First-principles data

- amorphous InGaZnO4 cooled from the melt at 270 K/ps, O atom (bonded to 3 Ga at 1.89 to 1.94 Å), defect-free, quenched sample 1: r²SCAN (remark: such values missed their lab check; a learned potential made the glass) ¹⁷O NMR quadrupolar coupling parameter C_Q 4.86 MHz, EFG tensor asymmetry 0.49
- adsorbed AlH3(N(CH3)3) on Al3Ti(110) with Al termination: detailed balance with unit sticking on RPBE//rev-vdW-DF2 (remark: the same calculation in rev-vdW-DF2 missed its lab check on binding energies) log10 of the desorption rate constant in s⁻¹ at 200 °C 11.6, log10 of the desorption rate constant in s⁻¹ at 300 °C 12.6, log10 of the desorption rate constant in s⁻¹ at 400 °C 13.3
- gas-phase reaction PH2I → PH + HI: r²SCAN-D4//PBE0-D3(BJ) (remark: not checked against measurements) 298 K reaction enthalpy 234.7 kJ/mol
- reaction Ru(cymene)* → Ru* + cymene* on Ru(10-15), cymene: p-cymene: r²SCAN+rVV10//rev-vdW-DF2 (remark: the same calculation in rev-vdW-DF2 missed its lab check; DFT didn't follow the whole path; an earlier saddle may be higher) intrinsic activation energy of the surface step, from the adsorbed reactant 1.38 eV
- gas-phase ion-pair formation e⁻ + Si(NH2)(NMe2) → Si(NH2)⁺ + NMe2⁻ + e⁻: ωB97M-V//ωB97X-D3(BJ) (remark: not checked against measurements) E_th (thermochemical, 0 K) 9.94 eV
- polar orthorhombic (Pca21) Hf0.5Zr0.5O2 with Ti on 6.25% of the cation sites, (001) film at 0% biaxial strain, one quasi-random Hf15Zr15Ti2O64 cell, uniform polarization reversal through the tetragonal structure: PBEsol (remark: not checked against measurements) switching barrier E_b 58.5 meV per formula unit, energy of the switched state referenced to the as-built state, dopants staying on the same sites 2.1 meV per formula unit, spontaneous polarisation along c, taken as half the switched charge 54.3 μC cm⁻²
- amorphous InGaZnO_x (In/Ga/Zn molar ratio 1/3/6), Zn atom (bonded to 4 O; 3.25 Å from the defect) at an O vacancy holding one H (charge +1; as H on metal; the missing O was bonded to 1 Ga and 3 Zn; nearest metals Zn at 1.7 Å, Zn at 1.9 Å, Zn at 2.2 Å, Ga at 2.9 Å and Zn at 2.9 Å): LAK on r²SCAN geometries (remark: such values missed their lab check; a learned potential made the glass) C_Q(⁶⁷Zn) 21.3 MHz
- non-resonant production of the fragment ion pair Ru⁻ + NH3⁺ by electron impact on gaseous Ru(NH3): PBE0-D3(BJ)//ωB97X-D3(BJ) (remark: not checked against measurements; a ground state's spin is unsure; an atom's spin-orbit lowering may be too small) E_th (thermochemical, 0 K) 9.65 eV